Computed values

Formula & System & Method & Remark & Result \\
\hline
aqueous conversion of [Ce(C5H7O2)(H2O)6]³⁺ (square antiprismatic, singlet, ligand bound by 2 carbonyl O) to [Ce(C5H7O2)(H2O)7]³⁺ (capped square antiprismatic, singlet, ligand bound by 2 carbonyl O) & balanced by liquid water; ligand, in any protonation state: acetylacetonate & LC-ωPBE-D3(BJ)/SMD//B3LYP-D4 with no outer waters & not checked against measurements & standard Gibbs energy change at 25 °C 8.2 kJ/mol \\
bare Si(100) p(2×2) surface with tilted dimers & C atom (in C12H29N3Ta; bonded to 3 H and C; 4.4 Å above the adsorbate-free surface's top heavy atom; one of 5 alike) of reacted Ta(NtBu)(NEt2)3 (split into C12H29N3Ta (on Si) and C4H10N (on Si)), coverage 0.42 per nm² & r2SCAN ΔSCF on r2SCAN+rVV10 geometries & its lab check passed, but had no case like this; other products may be lower & core-level C 1s binding energy (from the vacuum level of the adsorbate-free surface, calibrated to one measured line) 290.68 eV \\
2H-AlN & complex formed by Ge incorporated on the Al sublattice and S incorporated on the N sublattice, charge -1, spin 1/2, about Cs symmetry, nucleus: Al with 4 N at 1.86 to 1.91 Å, 3.18 Å from the atom with the most spin, mean of 2 alike & r2SCAN on HSE06 geometries & the isotropic part lacks core polarization & isotropic ²⁷Al hyperfine coupling a 9.12 MHz; axial ²⁷Al hyperfine coupling b (A∥ = a + 2b) 0.54 MHz \\
dried a-SiO$_2$ slab with a free OH coverage of 1.4 nm⁻² and strained Si exposed at the surface & C atom (bonded to 2 H, N and C; one of 4 alike) of intact adsorbed SiH2(NEt2)2, coverage 0.69 per nm² & r2SCAN ΔSCF on r2SCAN+rVV10 geometries & its lab check passed, but had no case like this; one small patch, and a learned potential made the glass; the surface is metastable, as it has a lower form; at best metastable, as a reacted form is lower & core-level C 1s binding energy (from the vacuum level of the adsorbate-free surface, calibrated to one measured line) 292.09 eV \\